Crystal & Case & Theory & Remark & Energy of mixing from Bi2Te2Se and Bi2Te2S as such sheets [meV/atom] \\
\hline
Bi6Te6SeS2 & sheet & PBE & doubtful: the cell and its end members may not have kept one structure & 2.262 \\
Bi₆Te₆Se₂S & 2D form & PBE & doubtful: the cell and its end members may not have kept one structure & 2.211 \\